formula; space group; theory; calculated band gap [eV]
cubic ScPa3S4; Pm-3m; DFT (r2SCAN); 0.00
SrCaBr4; P2/c; DD-r2SCANH with spin-orbit coupling; 7.35
rhombohedral ScHBr; R-3m; r2SCAN+rVV10; 0.00
orthorhombic La2InTe4Cl; Pbam; hybrid DFT (HSE06); 0.60